rhombohedral Sb by revPBE+D3(BJ) (remark: doubtful) => density of states within about 0.2 eV of the Fermi energy 0.060 states/eV per atom
orthorhombic Hf<sub>2</sub>Nb<sub>3</sub> (#69) by PBEsol => density of states within about 0.2 eV of the Fermi energy 1.580 states/eV per atom
(100) orthorhombic RuC<sub>2</sub> surface (#59), 6.4 Å thick by r2SCAN => density of states within about 0.2 eV of the Fermi energy 0.591 states/eV per atom
Hg2STe (R3m) by r²SCAN+D3(BJ) => density of states within about 0.2 eV of the Fermi energy 0.063 states/eV per atom
(010) orthorhombic TiNbGe<sub>2</sub> surface (#65), 9.4 Å thick by PBEsol => density of states within about 0.2 eV of the Fermi energy 0.672 states/eV per atom
CoPt, (001) thin film, slab thickness ca. 9 Å, Miller indices {311} referred to the underlying cubic lattice by LDA => density of states within about 0.2 eV of the Fermi energy 1.331 states/eV per atom, spin polarization near E<sub>F</sub> -66.46 %, max. atomic spin moment m<sub>s</sub> 1.880 Bohr magnetons
(110) B2 TiFe surface, 12.4 Å thick by r2SCAN => density of states within about 0.2 eV of the Fermi energy 0.577 states/eV per atom
Hf2Si, (101) film, about 10 Å thick, with Ge for the outermost Si by PW91+SOC => density of states within about 0.2 eV of the Fermi energy 0.643 states/eV per atom
(0001) trigonal AuAg<sub>2</sub> surface (#164), 7.2 Å thick by r2SCAN (remark: doubtful) => density of states within about 0.2 eV of the Fermi energy 0.306 states/eV per atom
(100) orthorhombic FeCoNi surface (#44), 4.9 Å thick by RPBE => density of states within about 0.2 eV of the Fermi energy 1.204 states/eV per atom, spin polarization near E<sub>F</sub> -76.88 %, max. atomic spin moment m<sub>s</sub> 3.037 Bohr magnetons
(110) tetragonal HfPdBi surface (#107), 9.6 Å thick by PBEsol => density of states within about 0.2 eV of the Fermi energy 0.682 states/eV per atom
rhombohedral TaS<sub>2</sub> (#166) by PBE+D3(BJ) => density of states within about 0.2 eV of the Fermi energy 0.476 states/eV per atom
(10-10) trigonal Sc<sub>2</sub>VN<sub>3</sub> surface (#164), 5.3 Å thick by r²SCAN+D3(BJ) => density of states within about 0.2 eV of the Fermi energy 0.438 states/eV per atom
NaCu4Sb2 (R-3m) by PBE => density of states within about 0.2 eV of the Fermi energy 0.260 states/eV per atom
(100) orthorhombic ordered MoAs<sub>0.5</sub>P<sub>0.5</sub> surface (#31), 8.3 Å thick by r2SCAN => density of states within about 0.2 eV of the Fermi energy 0.736 states/eV per atom
(100) rutile WO<sub>2</sub> surface (#136), 7.5 Å thick by WC => density of states within about 0.2 eV of the Fermi energy 0.365 states/eV per atom
VCoNiSi6 (I4mm), (100) surface, 3.6 Å film by PBE => density of states within about 0.2 eV of the Fermi energy 0.500 states/eV per atom
B1 GeC by revPBE => density of states within about 0.2 eV of the Fermi energy 0.412 states/eV per atom, mean carrier speed at the Fermi energy 6.869 10⁵ m/s
(111) L12 Fe<sub>3</sub>Pd surface (#221), 4.3 Å thick by r2SCAN => density of states within about 0.2 eV of the Fermi energy 1.002 states/eV per atom, spin polarization near E<sub>F</sub> -70.70 %, max. atomic spin moment m<sub>s</sub> 3.072 Bohr magnetons
(11-20) hexagonal Re<sub>3</sub>N surface (#187), 4.2 Å thick by r2SCAN => density of states within about 0.2 eV of the Fermi energy 1.007 states/eV per atom
(111) cubic VZn<sub>3</sub> surface (#221), 8.7 Å thick by WC => density of states within about 0.2 eV of the Fermi energy 1.048 states/eV per atom
tetragonal IrPd<sub>2</sub>NiGe<sub>2</sub> (#115) by optB88-vdW => density of states within about 0.2 eV of the Fermi energy 0.363 states/eV per atom
TaNbAsP (Imm2) by PBEsol => density of states within about 0.2 eV of the Fermi energy 0.173 states/eV per atom
(100) monoclinic AgIn surface (#12), 9.6 Å thick by PBEsol => density of states within about 0.2 eV of the Fermi energy 0.372 states/eV per atom
(100) orthorhombic NbWO<sub>4</sub> surface (#65), 10.6 Å thick by r2SCAN => density of states within about 0.2 eV of the Fermi energy 0.479 states/eV per atom
(010) orthorhombic Nb<sub>3</sub>CN<sub>2</sub> surface (#71), 4.4 Å thick by PBE => density of states within about 0.2 eV of the Fermi energy 0.581 states/eV per atom
(11-20) rhombohedral TiTaC<sub>2</sub> surface (#166), 7.7 Å thick by PBE => density of states within about 0.2 eV of the Fermi energy 0.354 states/eV per atom
(11-20) hexagonal InAu<sub>2</sub>Bi surface (#187), 6.6 Å thick by r2SCAN (remark: doubtful) => density of states within about 0.2 eV of the Fermi energy 0.514 states/eV per atom
C11b Cr2Al (I4/mmm) by LDA => density of states within about 0.2 eV of the Fermi energy 0.896 states/eV per atom, mean carrier speed at the Fermi energy 2.585 10⁵ m/s
(11-20) trigonal Si<sub>2</sub>CGe surface (#156), 5.1 Å thick by PBEsol => density of states within about 0.2 eV of the Fermi energy 0.430 states/eV per atom
(001) Al surface, 16.1 Å thick by SCAN (remark: doubtful: the k-mesh, or the interpolation on it, may be too coarse) => density of states within about 0.2 eV of the Fermi energy 0.334 states/eV per atom
(110) cubic Ta<sub>2</sub>ReRu surface (#225), 6.8 Å thick by PBE => density of states within about 0.2 eV of the Fermi energy 0.805 states/eV per atom